Computed values

TaV2Pt (P42/mmc)
functional: DFT (r2SCAN)
Ta 5d electron count per atom (filled states): 4.1
DOS-weighted average of E − E_F over occupied Ta 5d states: -2.66 eV
V 3d electron count per atom (filled states): 3.9
DOS-weighted average of E − E_F over occupied V 3d states: -1.60 eV
Pt 5d electron count per atom (filled states): 8.7
DOS-weighted average of E − E_F over occupied Pt 5d states: -4.56 eV